DFT results

Q: What does DFT (PBEsol) give for cubic GaIn3Pt4Nb4 in P-43m?
A: The bulk modulus is 170 GPa.

Q: What does r2SCAN meta-GGA give for NaPd2 in Fd-3m?
A: The bulk modulus is 92 GPa.

Task: estimate the r2SCAN+rVV10 result for monoclinic Ge12O3N14 in Cm.
Answer: net magnetic moment μ 0.0 μB per atom

Task: estimate the the study of a defect in DD-RSH-CAM (with r2SCAN's lattice and size correction) result for H at an interstitial site (H_i) in tetragonal Bi4Sr9Ba3I4Br8 in P4/mmm.
Answer: DD-RSH-CAM donor transition level below the conduction band minimum 1.45 eV, defect acceptor level above the VBM (DD-RSH-CAM) 0.64 eV, DD-RSH-CAM energy separation between the deepest defect level and the nearer of the VBM and CBM 0.64 eV and H⁺ interstitial formation energy for EF at the top of the valence band (DD-RSH-CAM, chemical potential set by H2 gas) 0.94 eV

Q: What does r2SCANh give for Ag16PbCd8Ge7S32 in P1?
A: The net magnetic moment μ is 0.0 μB per atom.

Q: What does r2SCAN meta-GGA give for RbV4O10 in Cmcm?
A: The volume is 14 Å³/atom.

Task: estimate the HSE06+D3 result for hexagonal thorium dichloride (ThCl2) in P63/mmc.
Answer: volume 26 Å³/atom

Q: What does r2SCAN meta-GGA give for orthorhombic Nb3Ta2O12 in Pbcn?
A: The bulk modulus is 70 GPa.

Q: What does r2SCAN meta-GGA give for orthorhombic Hf6Sc5N12 in Cmcm?
A: The volumetric mass density is 9.06 g cm⁻³, the decomposition energy (negative if stable) is 14 meV atom⁻¹, the E_coh is 7.09 eV atom⁻¹ and the Fermi-level density of states is 0.13 per eV per atom.

Q: What does r2SCAN+rVV10 give for rhombohedral LaCsTe2 in R-3m?
A: The bulk modulus is 28 GPa.

Task: estimate the r2SCAN meta-GGA result for orthorhombic Al8Th3Sr in Pmmn.
Answer: volumetric mass density 5.72 g cm⁻³, decomposition energy (negative if stable) 24 meV atom⁻¹, E_coh 4.46 eV atom⁻¹ and Fermi-level density of states 0.32 per eV per atom

Task: estimate the r2SCANh result for CuMg31Ti7NbN32 in P1.
Answer: calculated band gap 1.6 eV

Q: What does HSE06, as a correction to r2SCAN+rVV10 give for a (110)-oriented tetragonal CdMgGe2As4 surface in I-4 (against: TiO2)?
A: The HSE06-calculated ionization energy (IE) is 5.31 eV and the EA (HSE06) is 4.19 eV.

Q: What does r2SCAN+rVV10 give for rhombohedral Li5Ge2 in R-3m?
A: The volume is 15 Å³/atom.

Q: What does HSE06 hybrid DFT give for orthorhombic copper zinc silicon selenide (Cu2ZnSiSe4) in Pmn21?
A: The calculated band gap is 1.7 eV.
Experiment gives Cu2ZnSiSe4 (Pmn21) a band gap of 2.2 eV (orthorhombic, wurtzite-derived).

Task: estimate the r2SCAN+U+rVV10 result for rhombohedral Cu3Rb2O4 in R-3m (remark: the magnetic order is undecided).
Answer: net magnetic moment μ 0.3 μB per atom

Task: estimate the r2SCAN meta-GGA result for the (0001) surface of LiNi5Sn3 in P63/mcm (no spin).
Answer: work function 3.9 eV

Q: What does HSE06 hybrid DFT give for AgAuScInO4 in P21/m?
A: The calculated band gap is 1.8 eV.

Task: estimate the a fit to the RPA's screening (on r2SCAN's bands) result for orthorhombic ordered Mg0.5Zn0.5O in Pna21.
Answer: screening wave vector 1.36 Å⁻¹

Task: estimate the r2SCAN meta-GGA result for a (001)-oriented tetragonal Au3Pt6Ni4V surface in P4/mmm (slab: large).
Answer: O adsorption energy (r2SCAN) 2.68 eV, *OOH adsorption energy ΔE from r2SCAN 4.23 eV and r2SCAN adsorption energy of O relative to that of OOH -1.55 eV

Q: What does r2SCAN+rVV10 give for a (012)-oriented orthorhombic VAgRb2Se4 surface in Fddd?
A: The surface energy per unit area is 0.3 J/m².

Q: What does HSE06 hybrid DFT give for orthorhombic titania (TiO2) in Pbcn?
A: The formation energy per atom is -3.2 eV atom⁻¹.
Measurements on TiO2 (rutile, P42/mnm) find a formation enthalpy of -912 kJ/mol (298 K).

Task: estimate the r2SCAN meta-GGA result for tetragonal Ta4ThBaSi4C2 in P4/mmm.
Answer: volumetric mass density 9.47 g cm⁻³, E_coh 6.70 eV atom⁻¹ and Fermi-level density of states 0.484 per eV per atom

Q: What does r2SCAN+U give for tetragonal barium tetrafluorostannate?
A: The formation energy per atom is -3.4 eV atom⁻¹.

Q: What does r2SCAN+rVV10 give for orthorhombic ScSeBr in Pmmn?
A: The formation energy per atom is -2.0 eV atom⁻¹.

Q: What does r2SCAN+U give for cubic CrMgBa2O6 in Fm-3m?
A: The bulk modulus is 137 GPa.

Task: estimate the r2SCAN meta-GGA result for trigonal Ga2Ir2Ge in P-3m1.
Answer: calculated band gap 0.0 eV

Task: estimate the r2SCAN+rVV10 result for NaHf6N7 in P-3m1.
Answer: formation energy per atom -1.8 eV atom⁻¹

Q: What does r2SCAN meta-GGA give for rhombohedral In7YO12 in R-3?
A: The volumetric mass density is 6.94 g cm⁻³, the decomposition energy (negative if stable) is 32 meV atom⁻¹ and the E_coh is 4.82 eV atom⁻¹.

Q: What does HSE06 hybrid DFT give for Ba3SnO4 in Pmn21?
A: The formation energy per atom is -2.3 eV atom⁻¹.

Q: What does r2SCAN meta-GGA give for MgAl2O4 in P4122?
A: The formation energy per atom is -3.3 eV atom⁻¹.
Measurements on MgAl2O4 (spinel, Fd-3m) find a formation enthalpy of -2299.3 kJ/mol (298 K).

Q: What does r2SCAN+rVV10 give for tetragonal Ca4GeTe2 in I-42d?
A: The volumetric mass density is 4.02 g cm⁻³, the decomposition energy (negative if stable) is 53 meV atom⁻¹ and the E_coh is 3.92 eV atom⁻¹.